- triclinic Cu1 Gd3 O6 in P-1, no. 2: r2SCAN+U shear modulus G 59 GPa, E 155 GPa
- monoclinic Co1 La6 Pd2 in P2<sub>1</sub>/c, no. 14: DFT-r2SCAN theoretical band gap 0.00 eV
- rhombohedral Ba1 Ir2 Ni1 in R3m, no. 160, (0001) facet: DFT-r2SCAN r²SCAN adsorption energy of F -2.795 eV
- tetragonal Ge16 Ni47 Rh1 in I4/mmm, no. 139: DFT-r2SCAN (remark: the magnetic order is undecided) largest atom-resolved magnetic moment 0.12 μ_B, volume magnetization μ<sub>0M</sub> 0.05 T, modulus of the electron spin polarization P(E<sub>F</sub>) 51 %, magnetic energy difference ΔE = E<sub>other</sub> − E<sub>FM</sub> (lowest-energy other order) 1 meV per magnetic atom
- Ga2SnTe in I-42d: r2SCAN+rVV10 magnetization M 0.00 Bohr magnetons per atom
- rhombohedral In6 O12 Re1 in R-3, no. 148: DFT-r2SCAN formation enthalpy -1.79 eV/atom
- monoclinic O8 Sr2 Ti3 in C2/m, no. 12: DFT-r2SCAN volume per atom 13.3 Å³/atom
- alpha-FeSO<sub>4</sub> in Cmcm, no. 63: r2SCAN+U B<sub>0</sub> 73 GPa
- tetragonal As32 Ca1 Ga16 Mg7 Si8 in I-42m, no. 121, (102) facet: DFT-r2SCAN E<sub>surf</sub> 0.83 J/m2
- BaSi4O9 in P321: DFT-r2SCAN formation enthalpy -3.08 eV/atom
- orthorhombic Ga2 Mg1 Pt2 in Pmmn, no. 59, (010) facet: DFT-r2SCAN electron work function 4.25 eV
- rhombohedral La4 O12 Ti3 in R-3, no. 148: DFT-r2SCAN effective static dielectric constant seen by a point charge 58.2
- monoclinic Al1 Mo1 O3 in P2<sub>1</sub>/m, no. 11: r2SCAN+U+rVV10 volume per atom 11.8 Å³/atom
- antifluorite Mg<sub>2</sub>Ge in Fm-3m, no. 225, interstitial Co: DFT-r2SCAN (remark: may include the filling of a band) binding energy for single-Co insertion -1.54 eV
- monoclinic Ba2 Cu2 Hf1 S5 in C2/m, no. 12: DD-r2SCANH with spin-orbit coupling theoretical band gap 1.21 eV
- Ca3AlSb3 in Pnma: DFT-HSE06 theoretical band gap 0.81 eV; vs observed: band gap = 0.65 eV
- orthorhombic Cu1 La1 Rh1 in Imma, no. 74: revTPSS volume per atom 17.8 Å³/atom
- monoclinic Co1 Ge2 Nd2 in C2/m, no. 12, (10-1) facet, without spin polarization: DFT-PBEsol electron work function 2.16 eV
- Y3CoRh in P21/m, (20-1) surface: DFT-r2SCAN (remark: perhaps lowered by a distortion) E<sub>surf</sub> 1.15 J/m2
- tetragonal Fe1 Pt8 in I4/mmm, no. 139, (411) facet: DFT-r2SCAN electron work function 5.39 eV
- tetragonal Ho2 O2 Te1 in I4/mmm, no. 139, (001) facet: r2SCAN+rVV10 (remark: 4f levels left out) semilocal EA 4.86 eV, depth of the valence band maximum below the vacuum level in semilocal DFT 6.24 eV
- monoclinic C2 Ce2 Pb1 in C2/c, no. 15: r2SCANh (remark: the magnetic order is undecided) magnetization M 0.00 Bohr magnetons per atom
- tetragonal Si3 Ti4 V1 in I4/mcm, no. 140, (411) facet: DFT-r2SCAN electron work function 3.99 eV
- trigonal C2 Cr3 Ga2 V1 in P3m1, no. 156: DFT-r2SCAN B<sub>0</sub> 159 GPa